formula  symmetry  method  G [GPa]  Young's modulus of elasticity [GPa]  Poisson's ratio σ  ρ [g/cc]  bulk modulus of elasticity [GPa]  universal elastic anisotropy index  observed
Ir3Al4  R-3m  r2SCAN  88.0  230  0.31  11  200  0.17  -
ScHfCo₂  P4/mmm, tetragonal  r2SCAN  79.8  198  0.24  9.02  128  0.03  -
BaZnOS (barium zinc oxysulfide)  P3m1, trigonal  r2SCAN  24.3  64.5  0.33  4.86  62.8  1.4  -
Gd3Cu4Sn4  Immm  r2SCAN  53.8  134  0.24  8.67  86.9  0.09  -
Ca₃Ni₂Ga₄  C2/m, monoclinic  r2SCAN  33.1  84.4  0.27  4.72  61.0  1.7  -
LiNbO3-type zinc metastannate  R3c, rhombohedral  r2SCAN  84.2  221  0.31  6.86  193  0.06  -
KNaO  P4/nmm, tetragonal  r2SCAN  19.1  49.9  0.30  2.67  42.3  0.66  -
Cu₅Ge₂  R3̄m, rhombohedral  r2SCAN  18.8  53.7  0.43  8.14  125  49  -
SrMg₅Sn₂  Immm, orthorhombic  r2SCAN  29.4  71.0  0.21  3.50  40.6  0.10  -
Li₂PtF₆ (lithium hexafluoroplatinate(IV))  P4₂/mnm, tetragonal  r2SCAN  27.1  70.2  0.29  5.50  56.9  1.8  Li2PtF6 (Na2SnF6 type, P21/c): density 5.33 g/cm³ (direct density measurement)
Ca3Al3SbSi2O14  P321  r2SCAN  49.8  131  0.31  3.66  116  0.19  -
Fe₂IrGe  F4̄3m, cubic  r2SCAN  53.0  146  0.38  12.1  205  5.2  -
Sc4C2SbS  P-6m2  r2SCAN  78.1  192  0.23  4.45  117  0.03  -
K₂Fe(SO₄)F₃  Pbcn, orthorhombic  r²SCAN+U  16.5  42.5  0.28  2.89  32.8  0.50  -
Pd₅InGe  P4/mmm, tetragonal  r2SCAN  55.5  149  0.34  10.6  160  0.36  -
Tl₂Hg₂PdCl₈  C2/m, monoclinic  r²SCAN+rVV10  9.7  25.2  0.31  5.87  21.1  0.75  -